According to PBE0, Ba1 Br4 H2 Sr1 [P1] (P1-ordered, unlike-pair fraction 50%) (remark: doubtful: it includes the strain energy of another functional's geometry) has an energy relative to the Pm order of 4.633 meV/atom. According to HSE, C2 Li2 N2 S1 Se1 [P1] (P1-ordered, unlike-pair fraction 56%) has an energy relative to the Pm order of -0.257 meV/atom. At the HSE06+D3(BJ) level, Bi1 In1 S3 Sb2 Te3 [Cm] (Cm-ordered, unlike-pair fraction 100%) (remark: doubtful: it includes the strain energy of another functional's geometry) shows an energy relative to the Pm order of -0.291 meV/atom. According to GGA-PBEsol, MgZnO2 (magnesium zinc oxide) [Pmn21] has an energy relative to the Pm order of 0.706 meV/atom. According to HSE, Hf3TiRh4Si4 (hafnium titanium rhodium silicide) [Cm] (remark: doubtful: it includes the strain energy of another functional's geometry) has an energy relative to the Pm order of 1.019 meV/atom. At the GGA-PBEsol level, La2 Na1 S1 Se3 Tl1 [C2/m] (C2/m-ordered, unlike-pair fraction 42%) shows an energy relative to the Pm order of 4.392 meV/atom. According to SCAN+rVV10, Ga4TeSe3 [Cm] (remark: doubtful: it includes the strain energy of another functional's geometry) has an energy relative to the Pm order of -2.309 meV/atom. According to HSE, Ba2 S1 Se3 Zn2 [C2/m] has an energy relative to the Pm order of 0.659 meV/atom. According to Hartree-Fock, Rb2K2Ag2AsP [P1] (P1 order with 50% unlike pairs) (remark: doubtful: it includes the strain energy of another functional's geometry) has an energy relative to the Pm order of 0.329 meV/atom. According to r²SCAN, Co4 Fe4 Ge3 Si1 [Cm] (remark: doubtful: the cells may differ in a second way, such as a distortion that only some of them made, so their differences needn't come from the stated change) has an energy relative to the Pm order of -14.37 meV/atom. According to PBEsol+D3(BJ), PbCd3S4 (lead cadmium sulfide) [Cc] (remark: doubtful: it includes the strain energy of another functional's geometry) has an energy relative to the Pm order of -18.51 meV/atom. According to optB88-vdW, VMo3B4 (vanadium molybdenum boride) [Cmc21] (Cmc21-ordered, unlike-pair fraction 50%) (remark: doubtful: it includes the strain energy of another functional's geometry) has an energy relative to the Pm order of 3.813 meV/atom. According to r²SCAN, Ba2Pd2SeS3 [P-1] has an energy relative to the Pm order of -2.969 meV/atom. According to r²SCAN+D4, Hg4Se3S [Cm] (remark: doubtful: it includes the strain energy of another functional's geometry) has an energy relative to the Pm order of 0.276 meV/atom.